With r2SCAN, we obtain for a Ga atom (bonded to 4 O; 3.51 Å from the defect) at an O vacancy holding two H (charge +2; as one H on metal and a hydroxyl; the missing O was bonded to 3 Ga; nearest metals Ga at 1.8 Å, Ga at 1.8 Å, Ga at 2.6 Å, Ga at 3.1 Å and Ga at 3.5 Å) in a-Ga2O3 (remark: such values missed their lab check; a learned potential made the glass) a quadrupole coupling C_Q of ⁷¹Ga of 15.9 MHz and a field-gradient asymmetry η of 0.66.
With HSE06 on r2SCAN geometries, we obtain for a Ga atom (bonded to 5 O at 1.84 to 2.07 Å) in amorphous oxide of In and Ga in the atomic ratio 3:1 (defect-free, quenched sample 2) (remark: such values missed their lab check; a learned potential made the glass) a quadrupole coupling C_Q of ⁷¹Ga of -15.9 MHz.
With LAK on r2SCAN geometries, we obtain for a Ga atom (bonded to 5 O at 1.82 to 2.15 Å) in amorphous indium gallium zinc oxide with an atomic ratio of In:Ga:Zn = 2:1:3 (defect-free, quenched sample 2) (remark: such values missed their lab check; a learned potential made the glass) a quadrupole coupling C_Q of ⁷¹Ga of -30.6 MHz.
Calculations on a Ga atom (bonded to 4 O; 3.84 Å from the defect) at an O vacancy holding one H (charge +1; as H on metal; the missing O was bonded to 1 In and 2 Ga; nearest metals Ga at 1.8 Å, In at 2.2 Å, Ga at 2.3 Å, Ga at 3.4 Å and Ga at 3.7 Å) in amorphous In-Ga oxide (In:Ga = 1:5) with HSE06 on r2SCAN geometries (remark: such values missed their lab check; a learned potential made the glass) yield a quadrupole coupling C_Q of ⁷¹Ga of 14.3 MHz.
Calculations on a Ga atom (bonded to 4 O at 1.83 to 1.91 Å) in amorphous In-Ga-Zn oxide (In:Ga:Zn = 4:2:3) (defect-free, quenched sample 5) with HSE06 on r2SCAN geometries (remark: such values missed their lab check; a learned potential made the glass) yield a quadrupole coupling C_Q of ⁷¹Ga of -14.2 MHz.
Calculations on a Ga atom (bonded to 4 O; 3.10 Å from the defect) at interstitial H (charge -1; as a hydroxyl; nearest metals Zn at 2.4 Å, Zn at 2.4 Å, Ga at 3.1 Å, In at 3.4 Å and Ga at 3.4 Å) in amorphous indium gallium zinc oxide with an atomic ratio of In:Ga:Zn = 1:1:4 with HSE06 on r2SCAN geometries (remark: such values missed their lab check; a learned potential made the glass; metals trap two of the electrons, and in HSE06 such forms are almost never as stable as charge +1) yield a quadrupole coupling C_Q of ⁷¹Ga of 12.2 MHz.
With HSE06 on r2SCAN geometries, we obtain for a Ga atom (bonded to 4 O; 3.49 Å from the defect) at interstitial H (charge -1; as a hydroxyl; nearest metals In at 2.5 Å, Zn at 2.6 Å, In at 2.6 Å, Ga at 2.8 Å and Zn at 2.8 Å) in melt-quenched amorphous InGaZnO4 (quench rate 3 K/ps) (remark: such values missed their lab check; a learned potential made the glass; it may ionize in a larger cell; metals trap two of the electrons, and in HSE06 such forms are almost never as stable as charge +1) a quadrupole coupling C_Q of ⁷¹Ga of 15.2 MHz.
Calculations on a Ga atom (bonded to 5 O at 1.82 to 1.99 Å) in amorphous indium gallium zinc oxide with an atomic ratio of In:Ga:Zn = 1:2:1 (defect-free, quenched sample 1) with r2SCAN with semicore states (remark: such values missed their lab check; a learned potential made the glass) yield a quadrupole coupling C_Q of ⁷¹Ga of -17.0 MHz.
Calculations on a Ga atom (bonded to 5 O; 2.60 Å from the defect) at interstitial H (charge -1; as a hydroxyl; nearest metals Zn at 2.4 Å, Ga at 2.5 Å, Ga at 2.6 Å, In at 2.8 Å and Ga at 2.8 Å) in amorphous indium gallium zinc oxide with an atomic ratio of In:Ga:Zn = 2:1:2 with r2SCAN (remark: such values missed their lab check; a learned potential made the glass; the structure isn't a minimum in HSE06; it may ionize in a larger cell; metals trap two of the electrons, and in HSE06 such forms are almost never as stable as charge +1; includes a lasting rearrangement of the glass) yield a quadrupole coupling C_Q of ⁷¹Ga of -24.5 MHz and a field-gradient asymmetry η of 0.52.
With LAK on r2SCAN geometries, we obtain for a Ga atom (bonded to 5 O; 3.88 Å from the defect) at an O vacancy (charge +2; the missing O was bonded to 2 Ga and 2 Zn; nearest metals Ga at 2.2 Å, Ga at 2.4 Å, Zn at 2.5 Å, Zn at 2.7 Å and Ga at 3.0 Å) in amorphous Ga-Zn oxide (Ga:Zn = 5:1) (remark: such values missed their lab check; a learned potential made the glass; includes a lasting rearrangement of the glass) a quadrupole coupling C_Q of ⁷¹Ga of 4.5 MHz.
With r2SCAN, we obtain for a Ga atom (bonded to 4 O at 1.82 to 1.94 Å) in amorphous indium gallium zinc oxide with an atomic ratio of In:Ga:Zn = 2:2:1 (defect-free, quenched sample 1) (remark: such values missed their lab check; a learned potential made the glass) a quadrupole coupling C_Q of ⁷¹Ga of 20.3 MHz and a field-gradient asymmetry η of 0.18.
With r2SCAN, we obtain for a Ga atom (with a share of the trapped electrons; neighbours O at 1.87, 1.94 and 2.11 Å; nearest metal Zn at 2.33 Å; 1.09 Å from the defect) at an O vacancy holding one H (charge -1; as H on metal; the missing O was bonded to 2 In and 1 Zn; nearest metals Ga at 1.1 Å, Zn at 1.8 Å, Zn at 2.0 Å, In at 3.3 Å and Zn at 3.4 Å) in amorphous indium gallium zinc oxide with an atomic ratio of In:Ga:Zn = 3:1:1 (remark: such values missed their lab check; a learned potential made the glass; it may ionize in a larger cell; metals trap two of the electrons, and in HSE06 such forms are almost never as stable as charge +1; the sign means little, as η is near 1) a quadrupole coupling C_Q of ⁷¹Ga of 35.6 MHz and a field-gradient asymmetry η of 0.95.
Calculations on a Ga atom (bonded to 4 O; 3.32 Å from the defect) at interstitial H (charge +1; as a hydroxyl; nearest metals Zn at 2.6 Å, Zn at 2.6 Å, In at 2.6 Å, Zn at 2.8 Å and Zn at 2.8 Å) in amorphous indium gallium zinc oxide with an atomic ratio of In:Ga:Zn = 5:1:6 with HSE06 on r2SCAN geometries (remark: such values missed their lab check; a learned potential made the glass; includes a lasting rearrangement of the glass) yield a quadrupole coupling C_Q of ⁷¹Ga of 18.6 MHz.
With LAK on r2SCAN geometries, we obtain for a Ga atom (neighbours O at 1.81, 1.85, 1.89 and 1.92 Å; nearest metal Ga at 3.08 Å; 2.67 Å from the defect) at interstitial H (charge +1; as a hydroxyl; nearest metals Ga at 2.5 Å, Ga at 2.6 Å, In at 2.7 Å, Ga at 2.7 Å and In at 2.9 Å) in amorphous oxide of In and Ga in the atomic ratio 1:2 (remark: such values missed their lab check; a learned potential made the glass; includes a lasting rearrangement of the glass) a quadrupole coupling C_Q of ⁷¹Ga of 15.1 MHz and a field-gradient asymmetry η of 0.51.
With HSE06 on r2SCAN geometries, we obtain for a Ga atom (bonded to 5 O; 3.14 Å from the defect) at an O vacancy holding two H (charge 0; as two H on metals; the missing O was bonded to 3 Ga; nearest metals Ga at 1.8 Å, Ga at 2.0 Å, Ga at 2.4 Å, Ga at 2.8 Å and Zn at 3.2 Å) in amorphous In-Ga-Zn oxide (In:Ga:Zn = 1:4:1) (remark: such values missed their lab check; a learned potential made the glass) a quadrupole coupling C_Q of ⁷¹Ga of 5.6 MHz.
Calculations on a Ga atom (bonded to 4 O; 3.40 Å from the defect) at an O vacancy (charge 0; the missing O was bonded to 4 In; nearest metals In at 1.7 Å, In at 2.1 Å, In at 2.2 Å, In at 2.4 Å and Ga at 3.4 Å) in amorphous indium gallium zinc oxide with an atomic ratio of In:Ga:Zn = 3:1:2 with LAK on r2SCAN geometries (remark: such values missed their lab check; a learned potential made the glass; includes a lasting rearrangement of the glass; the sign means little, as η is near 1) yield a quadrupole coupling C_Q of ⁷¹Ga of 16.0 MHz.